Simulation summary

Zn(pyrazine)2SiF6
functional: PBE-D4
pore limiting diameter (PLD): 3.50 Å
magnitude of the CO2 adsorption energy: 48.2 kJ mol⁻¹
magnitude of the C2H2 adsorption energy: 51.8 kJ mol⁻¹
binding energy E_bind for Xe: 35.3 kJ mol⁻¹

TiF6-pillared Ni(pyrazine)2 framework
functional: PBE-D4
pore limiting diameter (PLD): 3.22 Å
magnitude of the CO2 adsorption energy: 56.3 kJ mol⁻¹
magnitude of the C2H2 adsorption energy: 56.7 kJ mol⁻¹
binding energy E_bind for Xe: 33.9 kJ mol⁻¹